Simulation summary

compound, symmetry, system, functional, remark, ¹⁷⁷Hf isotropic hyperfine parameter a_iso [MHz], dipolar ¹⁷⁷Hf hyperfine coupling constant T (A∥ = a_iso + 2T) [MHz]
o-hafnia, "Pca2_1, #29", "pair made of an oxygen monovacancy and substitutional titanium on the hafnium site (V_O–Ti_Hf), charge -1, spin 1/2, on the O site with 4 Hf at a mean 2.18 Å, about C1 symmetry, nucleus: Hf with 6 O at 2.05 to 2.22 Å, 3.35 Å from the atom with the most spin, mean of 2 alike", PBEsol on HSE06 geometries, hardly checked against measurements for such a metal; the electron may be partly the host's own; the isotropic part lacks core polarization, -14.2, -1.23
HfSiO4, I41/amd, "P on Si's site next to a vacancy of Si, charge 0, spin 1/2, about C1 symmetry, nucleus: Hf with 8 O at 1.96 to 2.41 Å, 3.18 Å from the atom with the most spin", r2SCAN on HSE06 geometries, the isotropic part lacks core polarization, -6.32, -0.24
ordered Hf0.5Zr0.5O2, "Pc, #7", "pair made of substitutional aluminum on the zirconium site and substitutional aluminum on the zirconium site (Al_Zr–Al_Zr), polar orthorhombic phase, Hf and Zr in alternate (001) planes, charge -1, spin 1/2, about C1 symmetry, nucleus: Hf with 7 O at 2.06 to 2.33 Å, 3.48 Å from the atom with the most spin", PBEsol on HSE06 geometries, this charge is never the stable one; the isotropic part lacks core polarization, -5.26, 0.34